{"formula": "the reaction SiOCH(CH2N(CH3)2)(CH3)* → dmap* + Si* on Ni/Si-terminated NiSi(111)", "case": "dmap: 1-dimethylamino-2-propoxide", "xc": "r2SCAN+rVV10//rev-vdW-DF2", "remark": "not checked against measurements", "energy change of the surface reaction, each species adsorbed on its own [eV]": -0.16}
{"formula": "reaction MoH(Cp)* → MoH* + (Cp)* on Mo(321)", "xc": "RPBE//rev-vdW-DF2", "remark": "this method puts whole depositions too far uphill", "energy change of the surface reaction, each species adsorbed on its own [eV]": -0.66}
{"formula": "CH3CH(CH3)CH2CH(CH3)CH3* → CH3CH(CH3)CH2C(CH3)CH3* + H* on Ru(10-15)", "xc": "rev-vdW-DF2", "remark": "not checked against measurements", "energy change of the surface reaction, each species adsorbed on its own [eV]": -0.17}
{"formula": "the reaction Ti(N(CH3)2)2Cl* + AlH(CH3)2Cl* → TiH(N(CH3)2)2Cl* + Al(CH3)2Cl* on Al-terminated Al3Ti(110)", "xc": "RPBE//rev-vdW-DF2", "remark": "this method puts whole depositions too far uphill; an adsorbate has partly split", "energy change of the surface reaction, each species adsorbed on its own [eV]": -0.06}
{"formula": "amorphous Al2O3 with 7.2 OH per nm²", "case": "reaction [C4H4N]* + MoCl5 → Cl* + [C4H4N]MoCl4 at a full inhibitor layer of pyrrole (bound by pyrrole + OH* → C4H4N* + H2O; 2.7 per nm²), less one molecule per cell,, 1.11 nm² cell", "xc": "r2SCAN+rVV10", "remark": "not checked against measurements; one patch of a glass that a learned potential made; the slab has a lower form", "reaction energy from the separated reactants to the separated products [eV]": -0.19}
{"formula": "*IrH(PF3)4 + *H → *Ir(PF3)4 + *H2 on Ir(111)", "xc": "r2SCAN+rVV10//rev-vdW-DF2", "remark": "this method puts whole depositions too far uphill", "energy change of the surface reaction, each species adsorbed on its own [eV]": -0.71}
{"formula": "amorphous SiO2 surface with an OH density of 4.1 nm⁻²", "case": "reaction [C5H9O2]* + MoCl5 → Cl* + [C5H9O2]MoCl4 at a full inhibitor layer of pivalic acid (bound by tBuCOOH + OH* → C5H9O2* + H2O; 2.8 per nm²), cell footprint 1.45 nm²", "xc": "rev-vdW-DF2//r2SCAN+rVV10", "remark": "not checked against measurements; one patch of a glass that a learned potential made; the slab has a lower form", "ΔE, separated reactants → adsorbed products [eV]": -0.74, "reaction energy from the separated reactants to the separated products [eV]": -0.19}
{"formula": "*WO2(CH3)Cl + *H → *WO2Cl + *CH4 on W(110)", "xc": "RPBE//rev-vdW-DF2", "remark": "this method puts whole depositions too far uphill", "energy change of the surface reaction, each species adsorbed on its own [eV]": 0.11}
{"formula": "the reaction CH3C(CH3)NH* → CH3C(CH3)N* + H* on Si-terminated hexagonal MoSi2(10-11)", "xc": "RPBE//rev-vdW-DF2", "remark": "not checked against measurements", "energy change of the surface reaction, each species adsorbed on its own [eV]": -0.32}
{"formula": "bond scission in SiH3N(CH3)2* yielding SiH2N(CH3)2* + H* on Si-terminated HfSi(210) (axes chosen so that b < c < a)", "xc": "r2SCAN+rVV10//rev-vdW-DF2", "remark": "not checked against measurements", "energy change of the surface reaction, each species adsorbed on its own [eV]": -0.25}
{"formula": "cleavage of hydrogen from surface-bound Ti(CH3), with Ti(CH2) and H both staying adsorbed, on C54-TiSi2(111) terminated by silicon", "xc": "RPBE//rev-vdW-DF2", "remark": "this method puts whole depositions too far uphill", "energy change of the surface reaction, each species adsorbed on its own [eV]": 0.59}
{"formula": "reaction Co(CH3C(CH2)CH3)Cl* → CoCl* + CH3C(CH2)CH3* on Al/Co-terminated CoAl(110)", "xc": "r2SCAN+rVV10//rev-vdW-DF2", "remark": "this method puts whole depositions too far uphill; the energy of spin polarization is rev-vdW-DF2's; the program warned about an electronic state; the slab's lower magnetic state isn't used", "energy change of the surface reaction, each species adsorbed on its own [eV]": -0.06}
{"formula": "IrF6(ad) + SiH3(ad) → IrF5(ad) + SiH3F(ad) on IrSi(011) (Si termination, b < a < c)", "xc": "r2SCAN+rVV10//rev-vdW-DF2", "remark": "this method puts whole depositions too far uphill", "energy change of the surface reaction, each species adsorbed on its own [eV]": -0.93}
{"formula": "otherwise H-covered Si(001)-2×1, strained by −1.5% in its plane", "case": "reaction Cl* + H* → HCl(g) (recombinative desorption) at neighbouring atoms of two dimers in one row (Si-Cl and Si-H), 2.29 nm² cell", "xc": "HSE06-D3(BJ)//r2SCAN+rVV10", "remark": "not checked against measurements", "ΔE to the non-interacting products (reaction energy) [eV]": 3.18}
{"formula": "surface step Ta(CH2)(ads) → Ta(ads) + CH2(ads) on Al3Ta(110) with Al termination", "xc": "optB88-vdW//rev-vdW-DF2", "remark": "this method puts whole depositions too far uphill", "energy change of the surface reaction, each species adsorbed on its own [eV]": 0.62}
{"formula": "amorphous MoO3 with 4.1 OH per nm² (a model of molybdenum's native oxide)", "case": "reaction O-H* + Hf(MeCp)2Me(OMe) → O-Hf(MeCp)2Me* + MeOH (Hf(MeCp)2Me(OMe) = methoxo(methyl)bis(methylcyclopentadienyl)hafnium), 1.46 nm² cell", "xc": "rev-vdW-DF2//r2SCAN+rVV10", "remark": "not checked against measurements; one patch of a glass that a learned potential made", "reaction energy from the separated reactants to the separated products [eV]": -0.93}